DFT results

1. fluorinated bixbyite Y2O3(111) slab with 3.1 bridge-site F atoms per nm² of surface, surface Y atom (bonded to 5 O and F; 1.2 Å below the surface's top heavy atom; one of 7 alike): HSE06 ΔSCF on r2SCAN+rVV10 geometries (remark: its lab check passed, but had no case like this; its calibration, in a metal, may not carry over; less sure for a transition metal in a compound) core-level Y 3d5/2 binding energy (from the vacuum level, calibrated to one measured line) 161.50 eV